Calculations on Cd3Mg3SSe5 (P3m1, trigonal) with PET-OMat-S (machine-learned potential) yield a second-order elastic constant C44 of 14.98 GPa, a ν_H of 0.342, a longitudinal sound velocity v_l (polycrystalline) of 4.004 km/s, an isotropic aggregate V_S of 1.964 km/s and a θ_D from elastic constants of 216.9 K.

Calculations on Mn4WV (P-3m1, trigonal) with MACE-MPA-0 (machine-learned potential) yield a second-order elastic constant C44 of 84.25 GPa, a ν_H of 0.324, a longitudinal sound velocity v_l (polycrystalline) of 5.688 km/s, an isotropic aggregate V_S of 2.902 km/s and a θ_D from elastic constants of 420.9 K.

Calculations on Mo2TiSi3C6 (P3m1, trigonal) with PET-OMat-S (machine-learned potential) yield a second-order elastic constant C44 of 28.24 GPa, a ν_H of 0.358, a longitudinal sound velocity v_l (polycrystalline) of 7.702 km/s, an isotropic aggregate V_S of 3.624 km/s and a θ_D from elastic constants of 535.4 K.

With DFT (PBEsol), we obtain for Ga2Cd (I4/mmm, tetragonal) (at the lattice parameters of InGa2) a second-order elastic constant C44 of 4.51 GPa.

With PET-OMat-S (machine-learned potential), we obtain for MnRuLaSi2 (I-4m2, tetragonal) a second-order elastic constant C44 of 85.79 GPa, a ν_H of 0.248, a longitudinal sound velocity v_l (polycrystalline) of 5.602 km/s, an isotropic aggregate V_S of 3.243 km/s and a θ_D from elastic constants of 411.6 K.

Calculations on AgLi3Cl4 (R3m, rhombohedral) with PET-MAD-S 1.6+D3(BJ) (machine-learned potential) yield a second-order elastic constant C44 of 4.41 GPa, a ν_H of 0.397, a longitudinal sound velocity v_l (polycrystalline) of 3.679 km/s, an isotropic aggregate V_S of 1.518 km/s and a θ_D from elastic constants of 184.4 K.

With MACE-MPA-0 (machine-learned potential), we obtain for PbCa3Se4 (P4/mmm, tetragonal) a second-order elastic constant C44 of 22.04 GPa, a ν_H of 0.251, a longitudinal sound velocity v_l (polycrystalline) of 4.224 km/s, an isotropic aggregate V_S of 2.435 km/s and a θ_D from elastic constants of 266.2 K.

With PET-OMat-S (machine-learned potential), we obtain for HgPbSe2 (P4/mmm, tetragonal) a second-order elastic constant C44 of 13.23 GPa, a ν_H of 0.315, a longitudinal sound velocity v_l (polycrystalline) of 2.929 km/s, an isotropic aggregate V_S of 1.522 km/s and a θ_D from elastic constants of 168.3 K.